crystal & space group & case & functional & remark & result \\
\hline
amorphous InGaZnO4 of low density (5.53 g/cm³) & - & O atom (bonded to 2 Ga and 1 Zn; 2.67 Å from the defect) at an O vacancy (charge +2; the missing O was bonded to 2 In and 1 Zn; nearest metals Zn at 2.8 Å, In at 2.9 Å, Zn at 3.2 Å, In at 3.3 Å and Ga at 3.6 Å) & r2SCAN & such values missed their lab check; a learned potential made the glass & ¹⁷O quadrupole coupling constant (C_Q) 4.92 MHz; η_Q 0.28 \\
diamond (carbon) & - & palladium at a substitutional site, defect conc. 1E20/cm3, q = -1, 3 unpaired e⁻, excl. free-carrier scattering & HSE06 (partly with r2SCAN force constants) + T-matrix and Boltzmann transport & the same calculation in r2SCAN missed its lab check on dopants that give free carriers; leaves out scattering by the defect's spin or reorientation; from a small supercell, whose images affect the defect strongly & ⟨τ_ph-def⁻¹⟩ at 4 THz (IFC perturbation only) 0.24 ns⁻¹; ⟨τ_ph-def⁻¹⟩ at 6 THz (IFC perturbation only) 1.3 ns⁻¹; ⟨τ_ph-def⁻¹⟩ at 8 THz (IFC perturbation only) 5.0 ns⁻¹; ⟨τ_ph-def⁻¹⟩ at 12 THz (IFC perturbation only) 140 ns⁻¹; ⟨τ_ph-def⁻¹⟩ at 16 THz (IFC perturbation only) 140 ns⁻¹; ⟨τ_ph-def⁻¹⟩ at 24 THz (IFC perturbation only) 110 ns⁻¹ \\
GaN(10-10) with one OH adsorbed at each top-layer Ga site and one H at each top-layer N site & - & surface N atom (bonded to 4 Ga; 2.6 Å below the surface's top heavy atom; one of 6 alike) & HSE06 ΔSCF on r2SCAN+rVV10 geometries & its lab check passed, but had no case like this & N 1s CEBE (vs. vacuum, calibrated to one measured line) 402.42 eV; ΔE_B(N 1s) relative to the substrate line 0.10 eV \\
hydrolysis of the Si–Sn bond in the SiGeSn cluster model SiH2(OH)-SnH3 by H2O in aqueous solution & - & neat H₂O, direct path not via an adduct, 3 added explicit H₂O & ωB97M-V/SMD//B3LYP-D4 & this method missed its lab check & electronic energy of the reactant complex relative to the isolated reactants -32.0 kJ mol⁻¹; electronic energy of the first transition state relative to the separated reactants (Si-O forms, Si-Sn breaks and H transfer) 19.7 kJ/mol; electronic energy of the post-cleavage intermediate (new group on the central atom) minus the sum of the electronic energies of the isolated reactants -24.0 kJ mol⁻¹; ΔE_elec of the H-transfer transition state TS2 vs. separated reactants -3.1 kJ mol⁻¹; ΔE_el(separated reactants → product complex) -106.5 kJ mol⁻¹ \\
CH2CNH adsorbed at the (011) face of IrSi with Si termination (axis convention b < a < c) & - & - & rev-vdW-DF2 & this method missed its lab check on binding energies & Gibbs free energy change on adsorption (harmonic) at 200 °C and 10 Pa -1.04 eV; Gibbs free energy change on adsorption (harmonic) at 300 °C and 10 Pa -0.75 eV; Gibbs free energy change on adsorption (harmonic) at 400 °C and 10 Pa -0.46 eV \\
silicon & Fd-3m, cubic & periodically ordered alloy containing 1 B_Si per 16 Si lattice sites, cell formula Si15B, SG F-43m, charge 0, shear plane (111), shear direction [11-2], other σ_ij = 0 & r2SCAN & - & true shear stress at a shear strain of 1.4% 0.73 GPa; true shear stress at a shear strain of 3.5% 1.75 GPa; true shear stress at a shear strain of 7% 3.44 GPa; true shear stress at a shear strain of 10.5% 5.02 GPa; true shear stress at a shear strain of 14% 6.45 GPa; true shear stress at a shear strain of 17.5% 7.69 GPa \\
CCHCC(ads) → CHC(ads) + C2(ads) on mixed-terminated (Al/Co) CoAl(110) & - & - & harmonic transition-state theory on r2SCAN+rVV10//rev-vdW-DF2 & the same calculation in rev-vdW-DF2 missed its lab check on barriers; the slab's lower magnetic state isn't used & decadic logarithm of the forward rate coefficient in s⁻¹ at 200 °C 1.2; decadic logarithm of the forward rate coefficient in s⁻¹ at 300 °C 3.2; decadic logarithm of the forward rate coefficient in s⁻¹ at 400 °C 4.5 \\
SiHCl3* -> SiHCl2* + Cl* on δ-Ni2Si(100) with Ni termination, in the b < a < c setting & - & - & optB88-vdW//rev-vdW-DF2 & not checked against measurements & ΔE of reaction with adsorbates at infinite separation -0.53 eV \\